First-principles data

DFT-HSE06 gives TlSnSbBr6 in P312, No. 149 (-1.2% biaxial strain in the (0001) plane) a calculated Eg (direct) of 2.738 eV, an E(ε) − E(0) of 0.817 meV atom⁻¹ and an average of the two in-plane principal stresses (tension taken as positive) of -0.266 GPa.
HSE06+D3 predicts that Hf2SnS2Se4 in P3m1, No. 156 (at 1 GPa) has a calculated Eg (direct) of 2.069 eV and a hole conductivity effective mass (directional harmonic mean) of 0.281 m_0.
TASK gives Te2Se in P6_3mc, No. 186 a calculated Eg (direct) of 1.010 eV.
DFT-PBEsol gives Lu3CuO6 in P-1, No. 2 (+3% uniaxial strain along [010]) a calculated Eg (direct) of 0.687 eV.
HSE06+D3 gives C20H16 in P-1, No. 2 (at 1.5 GPa) a calculated Eg (direct) of 3.716 eV and a hole conductivity effective mass (directional harmonic mean) of 2.547 m_0.
r2SCAN0 predicts that Y6ScGaN8 in P2/m has a calculated Eg (direct) of 2.310 eV.
DFT-r2SCAN gives Al4GaNP4 in Imm2, No. 44 a calculated Eg (direct) of 1.016 eV.
DFT-r2SCAN predicts that Sr2ZrO2Se2 in I4/mmm, No. 139 has a calculated Eg (direct) of 2.241 eV.